First-principles data

[a collision-limit estimate on CCSD(T)//PBE0-D3(BJ)] gas-phase reaction SeH(NiPr2) → SeH + NiPr2 (remark: not checked against measurements): log10 k_∞ (s⁻¹), upper bound, 200 °C = -2.9, log10 k_∞ (s⁻¹), upper bound, 300 °C = 0.8, log10 k_∞ (s⁻¹), upper bound, 400 °C = 3.4
[scalar-relativistic r2SCAN] an isolated pair of neutral Ar and Mn atoms, lowest electronic state found, spin-unrestricted: net number of unpaired electrons at 1.1 Å = 3, net number of unpaired electrons at 1.2 Å = 3, net number of unpaired electrons at 1.3 Å = 3, net number of unpaired electrons at 1.4 Å = 3, net number of unpaired electrons at 1.5 Å = 3, net number of unpaired electrons at 1.6 Å = 5
[r2SCAN+rVV10 with HSE06 band edges + a hydrogenic model with r2SCAN's band mass] 2H-WSe2 [P63/mmc], interstitial Li, in the growth that favours it most, with chemical potentials relative to the elements of -1.67 eV for Li (remark: a lower state may be missing; not checked against measurements): formation energy (charge 0, Fermi level at VBM) = 1.75 eV
[r2SCAN+rVV10] bare tetragonal SrTiO3(001), TiO2-ended, etch step CF4(g) → CF2 (on 1 O) + 2 F (each on 1 Ti) (CF4 breaking its C-F bond), 1.21 nm² cell (remark: not checked against measurements): E_ads of the reactant prior to reaction (more negative = stronger binding) = -0.35 eV, ΔE_rxn (separated reactants → product) = -2.18 eV
[r2SCAN on r2SCAN+rVV10 geometries] OH-terminated m-ZrO2(-111) (4.5 bridging OH nm⁻²), N atom (in C6H4N3; bonded to N and C, and to Zr of the surface) of reacted benzotriazole (split into C6H4N3 (on Zr) and H (on O)), 0.75 nm⁻² coverage (remark: other products may be lower): N Bader charge (ground state) = -0.80 e, Bader charge of N with the core hole (hole charge included) = -0.84 e, adsorbate Bader electron gain in the core-hole state (overstates charge transfer) = 0.19
[PBEsol ΔSCF on r2SCAN+rVV10 geometries] OH-terminated α-cristobalite SiO2(101) bearing 4.9 single Si–OH groups per square nanometer, C atom (in a molecule with no bond to the surface; bonded to O and Co; one of 2 alike) of intact adsorbed CoCp(CO)2, 0.61 nm⁻² coverage (remark: its lab check passed, but had no case like this): C 1s XPS binding energy referred to the vacuum level of the surface before adsorption and calibrated to a single measured peak = 293.20 eV
[r2SCAN+rVV10] SiOCN (amorphous, 11 at% H, model formula Si40O40N18C10H14), one He atom, at rest in the deepest energy well of a single cell, centered 2.88 Å from the closest atom of the undisturbed matrix, with a closest contact of 2.87 Å between He and H (remark: the glass is a bond-switching model): He Bader charge = -0.01 e, max. atomic displ. (host atoms) = 0.04 angstrom, glass strain energy = 0.00 eV
[rev-vdW-DF2] *Mo(C2H5)Cl3 → *Mo(C2H4)Cl3 + *H over Mo(110) (remark: this method puts whole depositions too far uphill; a bond is so stretched that an adsorbate may be little more than its pieces): Δ_rE for separately adsorbed species = -0.84 eV